ordered CdS0.75Se0.25 (Pm), applied [100]–[001] shear of +4.5% by HSE06 hybrid DFT => theoretical band gap 1.90 eV
silver(I) dicyanamide (AgC2N3) (Cmcm), +2% strain along the [001] axis, no transverse cell relaxation by TPSSh => theoretical band gap 3.73 eV
Li3BiO4 (I-43m) by DD-RSH-CAM => theoretical band gap 4.01 eV
Ca2OsBiO6 (R-3), -3% biaxial (0001) strain at constant perpendicular cell length by HSE12 => theoretical band gap 1.87 eV
ordered In0.5Al0.5Cl3 (C2), +1% uniaxial strain parallel to [100] by HSE06+D3 => theoretical band gap 5.27 eV
Pd5In (C2/m), on the lattice of Pd5Ag by GGA-PBEsol => theoretical band gap 0.00 eV
MnFe (P-6m2), P-6m2 ordered phase, 56% dissimilar pairs by HISS => theoretical band gap 0.00 eV
ordered In0.625Ga0.25Sc0.125N (P3m1) by PBE0 => theoretical band gap 1.95 eV
C2N4O4S3 (C2/c), pressure: 1.5 GPa by r²SCAN+rVV10 => theoretical band gap 1.77 eV
La2TaNbN4O2 (Pm) by HSE06 hybrid DFT => theoretical band gap 2.06 eV
PbO2 (Pnma) by HSE06 hybrid DFT (remark: doubtful) => theoretical band gap 0.43 eV; vs expt.: PbO2 (β, P42/mnm): optical gap = 1.7 eV
WOBr2I2 (P1) by r²SCAN+rVV10 => theoretical band gap 0.51 eV
fcc krypton (Fm-3m) by HSE06+D3 => theoretical band gap 8.65 eV; vs expt.: band gap = 11.61 eV (solid)
Tl2PdF3Br (Amm2), applied [001]–[100] shear of +6.75% by GLLB-SC => theoretical band gap 2.51 eV
Ga3Al3Sb2PAs3 (Cm) by evGW0@PBEsol => theoretical band gap 1.35 eV
CaAg2Ge2 (I4/mmm) by AM05 => theoretical band gap 0.00 eV
Ti2Te (P63/mmc) by WC+SOC => theoretical band gap 0.00 eV
ordered MgSn0.5Si0.5N2 (I-4) by vdW-DF2 => theoretical band gap 1.88 eV
ordered Ba0.5Ca0.5Cu4Sb2 (C2/m) by HSE06 hybrid DFT => theoretical band gap 0.00 eV
GaAl4N2P3 (I-4m2), -0.5% uniaxial strain parallel to [001] by HSE06 hybrid DFT => theoretical band gap 0.63 eV
Fe3Pt2 (P63/mmc) by HSE06 hybrid DFT => theoretical band gap 0.00 eV
Mg8Pt4Pd2ZnIn (P2/m) by HSE12s => theoretical band gap 0.00 eV
Y2Cu2In (P4/mbm), +0.8% uniaxial strain along [110] by SG4 => theoretical band gap 0.00 eV
tribarium tungstate (Ba3WO6) (Fm-3m), pressure: 10 GPa by HSE06 hybrid DFT => theoretical band gap 4.08 eV
LiNCO (R-3) by GW (G0W0 from PBEsol) => theoretical band gap 8.18 eV
Al2B4As3PSb2 (Cm), +3% uniaxial strain along [010], other dimensions held by GGA-PBEsol => theoretical band gap 0.26 eV
Ba2LaSbO6 (R-3), (0001) plane strained biaxially by -1.5% by HSE06@PBE => theoretical band gap 6.08 eV
NiCu2Sn4 (C2/m) by HSE12 => theoretical band gap 0.00 eV
Ca2Rh2Zn (Immm) by GGA-PBEsol => theoretical band gap 0.00 eV
TiMo3S6Te2 (P3m1), (0001) plane strained biaxially by -0.8% by vdW-DF2 => theoretical band gap 0.00 eV
trinickel nitride (Ni3N) (P6322), +3% biaxial (10-10) strain at constant perpendicular cell length by GGA-PBEsol => theoretical band gap 0.00 eV
Fr2KI3 (P-3m1), P-3m1 order with 33% unlike pairs by CAM-B3LYP => theoretical band gap 7.11 eV